{"formula": "CaMg3", "sg": "Fm-3m", "xc": "r2SCAN", "mean Bader basin volume (Ca) [Å³]": 16.9, "mean Bader basin volume (Mg) [Å³]": 29.0}
{"formula": "Mg₄RhIrSn₂", "sg": "P6̄m2, hexagonal", "xc": "r2SCAN", "mean Bader basin volume (Mg) [Å³]": 6.7, "mean Bader basin volume (Rh) [Å³]": 34.8, "mean Bader basin volume (Ir) [Å³]": 38.3, "mean Bader basin volume (Sn) [Å³]": 26.8}